Q: What does DFT (LDA) give for a neutral Ge vacancy (site 4 of 5) in GeC (R3m) (30-atom cell, Ge-rich) (remark: doubtful: it includes the strain energy of another functional's geometry)?
A: The formation energy is 7.4 eV.

Task: estimate the DFT-PBEsol result for ferroelectric LiNbO3 (R3c).
Answer: a-axis length 5.130 Å, density 4.676 g cm⁻³, mean distance to the closest neighbouring atom 1.916 Å and average distance between Nb and its 6 nearest neighbours 1.999 Å
In the lab, LiNbO3 (R3c) shows a = 5.15, c = 13.864 Å (single crystal, congruent composition, Li/Nb = 0.944) and a density of 4.7 g/cm³ (point group 3m, single crystal).

Q: What does DFT-PBEsol give for Ga3NO3 (P63/m)?
A: The formation energy is -1.5 eV/atom.

Q: What does optB88-vdW give for the (010) face of tantala (Ta2O5) (Cmmm) (13.1 Å thin film)?
A: The ionization potential is 5.7 eV.